Calculated properties

DFT-r2SCAN run on La2SSeH2 (P-3m1), on the lattice of Y2SSeH2 finished: total (electronic + ionic) dielectric constant = 12
DFT-PBEsol run on orthorhombic LaGaO3 (Pnma), -1.5% biaxial strain in the (001) plane finished: total (electronic + ionic) dielectric constant = 26; vs lab value: unstrained LaGaO3 (orthorhombic, Pnma): static permittivity 25 (at 1 MHz)
DFT-PBEsol run on monoclinic Ba₄SbICl₄ (Cm), uniaxially strained by +0.5% along [010] finished: total (electronic + ionic) dielectric constant = 10
DFT-PBEsol run on SrO2 (Cmcm) finished: total (electronic + ionic) dielectric constant = 7
DFT-PBEsol run on monoclinic Zn₄TaNbN₆ (Cm) finished: total (electronic + ionic) dielectric constant = 14
DFT-PBEsol run on tetragonal BiSeO (I4/mmm) (remark: doubtful) finished: total (electronic + ionic) dielectric constant = 54
DFT-PBEsol run on tetragonal Mg₂ZnHgS₄ (P4̄2m) finished: total (electronic + ionic) dielectric constant = 10
DFT-PBEsol run on MgZn2Se3 (P-4m2) finished: total (electronic + ionic) dielectric constant = 9